When the point defect Si<sub>i</sub><sup>0</sup> in La<sub>2</sub>CoSi [R3m] (28-atom cell) is calculated with r2SCAN+SOC, the electronic density of states near the Fermi level (within about 0.4 eV) is 1.039 states/eV per atom.
We ran DFT (PBEsol) on Zn<sub>4</sub>C<sub>4</sub>PN<sub>7</sub> [P1] and found that its volume per atom is 14.1 Å³/atom.
When the point defect Au<sub>Pt</sub> in Pt<sub>2</sub>Cu<sub>3</sub> [P4<sub>2</sub>/m] (1 in 12) is calculated with PET-OMat-S (machine-learned potential), the substitution energy E<sub>sub</sub> is 0.16 eV.
We ran hybrid DFT (HSE06) on the point defect Mn_Mg in intermetallic MgLaAu₄Zn₂ [R-3m, no. 166] (1/4 substitution) and found that its electronic density of states near the Fermi level (within about 0.4 eV) is 0.375 states/eV per atom, its electron spin polarization in an energy window around E<sub>F</sub> is -1.46 %, its net magnetic moment of the simulation cell (spin only) is 4.486 μ_B and its largest single-site spin moment (m<sub>max</sub>) is 4.509 μ_B.
When Hf substituting for Mo in cubic perovskite BaMoO3 [Pm-3m] (1 in 8) is calculated with DFT (PBEsol), the electronic density of states near the Fermi level (within about 0.4 eV) is 0.363 states/eV per atom.
As measured, bulk PdTe (NiAs type, P63/mmc) has a band gap of 0 eV (a metal, no gap). We ran DFT-LDA on hexagonal PdTe (11-20) (6.2 Å film) and found that its calculated E<sub>gap</sub> is 0.00 eV.
We ran hybrid DFT (HSE06) on beta-SrCN<sub>2</sub> (10-10) (4.6 Å film) and found that its electron affinity is 1.98 eV.
When the (001) surface of Co4CuSe8 [F-43m] (4.9 Å film) is calculated with r2SCAN+rVV10 (remark: doubtful: it includes the strain energy of another functional's geometry), the surface energy is 0.61 J/m^2.
When Ni<sub>3</sub>W [Pm-3m] is calculated with WC, the magnetic moment is 0.40 Bohr magnetons per atom.
We ran DFT (r2SCAN) on a neutral Si vacancy (4-fold site) in HfTiNi2Si2 [R3m] (24-atom cell) and found that its calculated energy of the lowest unoccupied state relative to the highest occupied state is 0.016 eV.
We ran DFT (r2SCAN) on a neutral Ge vacancy (next to 2 Si and 2 Sn) in SnSi3CGe3 [Pmm2] (32-atom cell) and found that its mean radial displacement of the defect's first coordination shell (positive outward) is -0.455 angstrom and its maximum host-atom displacement is 1.760 angstrom.
When the point defect v<sub>Pd</sub><sup>0</sup> (site 1 of 4) in Pt<sub>2</sub>Pd<sub>8</sub>Sn [P-1] (33-atom cell, from the pure elements) is calculated with r2SCAN+SOC (remark: doubtful: it includes the strain energy of another functional's geometry), the defect formation energy is 1.15 eV.
We ran DFT (r2SCAN) on Ag<sub>2</sub>Te<sub>2</sub>O<sub>7</sub> [Imma] and found that its electronic density of states near the Fermi level (within about 0.4 eV) is 0.311 states/eV per atom.
When Hg<sub>2</sub>Zn<sub>3</sub>Se<sub>5</sub> (100) [Imm2] (6.2 Å film) is calculated with r2SCAN+SOC (remark: doubtful: it includes the strain energy of another functional's geometry), the surface energy is 0.34 J/m^2.
When HgZn<sub>4</sub>Te<sub>5</sub> [I-4m2] is calculated with DFT (r2SCAN), the effective mass of electrons is 0.09 m_e.
We ran DFT (r2SCAN) on the point defect Nb<sub>Bi</sub> (site 1 of 2) in BiTaO<sub>4</sub> [P-1] (1 in 4) and found that its net magnetic moment of the simulation cell (spin only) is 2 μ_B.